Formula & Space group & System & Method & Remark & Result \\
\hline
amorphous indium gallium zinc oxide with an atomic ratio of In:Ga:Zn = 2:1:3 & - & O atom (bonded to 1 In, 1 Ga and 1 Zn; 2.92 Å from the defect) at an O vacancy holding one H (charge -1; as H on metal; the missing O was bonded to 2 In and 1 Ga; nearest metals Ga at 2.0 Å, In at 2.4 Å, In at 2.4 Å, Zn at 3.1 Å and Ga at 3.1 Å) & r2SCAN & not checked against measurements; a learned potential made the glass; it may ionize in a larger cell; metals trap two of the electrons, and in HSE06 such forms are almost never as stable as charge +1; includes a lasting rearrangement of the glass; without the cell's charged background, about 0.2 eV higher per unit of positive charge; with the core hole its sign may differ & O 1s BE shift (initial state only) vs. mean O BE of the defect-free film 0.08 eV; initial-state O 1s core-level binding energy shift relative to the same atom in the defect-free structure -0.15 eV \\
fifth transition state in the aqueous cleavage of the Si-N bond of Si(NH2)2(OH)-NH2 (a cluster model of silicon nitride) by HF with H3PO4 & - & 3 further explicit waters, etchant at 1 mol/L, its parts already together, associative path; at this point: 2 H transfers & B3LYP-D4/C-PCM & - & distance between the central Si and the leaving N 1.956 Å; absolute value of the imaginary frequency 614 cm-1 \\
a single In adatom at a B step (with a triangular microfacet) of Ag(111) & - & - & RPBE & the same calculation in r2SCAN+rVV10 missed its lab check on barriers & upper-terrace surface diffusion activation energy, hop mechanism 0.029 eV; hop barrier for an adatom attached at the step's foot, moving along the step 0.159 eV; activation energy for hopping down over the step edge, starting at the upper edge 0.222 eV; excess energy of the hop-down transition state over the terrace-hop transition state 0.187 eV; activation energy for step descent via the exchange mechanism, starting at the upper edge 0.099 eV; E$_{ES}$ (exchange), descent saddle relative to terrace saddle 0.063 eV \\
the reaction IrCp(CO)2* → Ir(CO)2* + (Cp)* on Ir(111) precovered with 5.6 NH per nm² & - & 1.61 nm² cell & optB88-vdW//rev-vdW-DF2 & the same calculation in rev-vdW-DF2 missed its lab check on clean surfaces' barriers; the layer has a lower arrangement that the search missed; the barrier may be too high, as the path starts above the reactants' lowest state; counts from the reactant's rearranged layer; the top may be too high, as its layer is in a higher form than the reactant's; the search may have missed a lower arrangement of the layer; no saddle was found on the path & apparent activation energy along the proposed path, relative to the reactant in the gas phase 0.11 eV \\
interstitial H near the interface of Si3N4 on Si(111) & - & 5.8 Å into the Si from interface 1, bonded to 2 Si at charge +1, bonded to 1 Si at charge -1, Fermi level at the VBM of Si, against H2 molecules & r2SCAN & one site in one model; not checked against measurements & formation energy, charge state +1 0.93 eV; formation energy, charge state 0 1.52 eV; formation energy, charge state -1 2.14 eV \\
one Cl atom on isolated graphene with one C6 ring removed and the dangling bonds of its 6 rim carbons each saturated by one H & - & - & HSE06-D3(BJ) on r2SCAN+rVV10 geometries & r2SCAN+rVV10 missed the one such barrier measured; partly strain, at r2SCAN+rVV10's lattice constant & energy relative to an adatom on the pristine sheet, at the transition state for passing through 0.88 eV \\
Si→Sb substitution at the coincident-site-lattice interface of C54 TiSi$_{2}$(001) and two-layer graphene & - & substituting for Si 1.7 Å from the interface plane, one solute atom per 0.59 nm², matched at 1:4 surface cells, rotated by 0.1°, graphene strained by -2.8% and -3.4%, with a the shortest axis and c the longest & r2SCAN+rVV10 & not checked against measurements; an idealized interface, with no sites tried inside the graphene & solute binding energy relative to a substitutional site in bulk TiSi$_{2}$, negative if bound -1.01 eV \\
dehydroxylated α-quartz SiO$_{2}$(0001) with a siloxane-bridge termination & - & band of the rock of CH3 bonded to N (mixed with the antisymmetric deformation of CH3 bonded to N; the highest in wavenumber of 4 such; one mode per cell) at the reacting site after the step SiMe3(NMe2) → SiMe3* + NMe2*, cell covering 1.4 square nanometres & rev-vdW-DF2 & not checked against measurements; the product may have lower forms & infrared intensity per cell for polarization perpendicular to the surface 21 km/mol \\
antipolar Pbca Hf$_{0.5}$Zr$_{0.5}$O$_{2}$ (010) slab in vacuum (6 cation layers) & - & hkl for a 10.0 × 5.2 × 5.1 Å cell, Hf/Zr planes alternating, 2 × (O → NH) per face per 51 Å² & r2SCAN+rVV10 & not checked against measurements; sensitive to the arrangement of H & cation layer 1–2 spacing (numbering from the higher-E$_{vac}$ side) 2.457 Å; cation layer 2–3 spacing (numbering from the higher-E$_{vac}$ side) 2.633 Å; cation layer 3–4 spacing (numbering from the higher-E$_{vac}$ side) 2.623 Å; cation layer 4–5 spacing (numbering from the higher-E$_{vac}$ side) 2.635 Å; cation layer 5–6 spacing (numbering from the higher-E$_{vac}$ side) 2.449 Å \\
Sr single atom on a free-standing 1H-WS$_{2}$ monolayer with a single O-for-S substitution in the top S layer & - & adatom arriving from the upper side, at its relaxed position & r2SCAN+rVV10 & the spin state depends on the k-mesh & Hirshfeld magnetic moment of Sr 0.47 μB; net spin moment 2 μB \\
monoclinic ZrO2 & P21/c & Nb on Zr's site next to interstitial F, charge -1, spin 1/2, about C1 symmetry, nucleus: Zr with 7 O at 2.06 to 2.24 Å, 3.42 Å from the atom with the most spin & HSE06 & hardly checked against measurements for such a metal; the isotropic part is numerically unsure by about 3 MHz; the isotropic part lacks core polarization & ⁹¹Zr principal hyperfine coupling constant of smallest magnitude -6.87 MHz; intermediate-magnitude principal value of the ⁹¹Zr hyperfine tensor -8.00 MHz; ⁹¹Zr principal hyperfine coupling constant of largest magnitude -8.48 MHz \\
Si-O hydrolysis of SiF$_{3}$-OHf(OH)$_{3}$(aq) by H2O (Hf silicate cluster) & - & extra explicit H2O: 3, medium: pure water, path: associative, not the lowest found & ωB97M-V/SMD//B3LYP-D4 & this method missed its lab check; the metal has fewer neighbors than in many solids, so may react far more easily than its film; the metal may hold too few waters; forms with a further bridge, which can be much lower, were left out & Gibbs free energy barrier at 25 °C (largest rise from the reactants or any preceding minimum) 48.5 kJ mol⁻¹ \\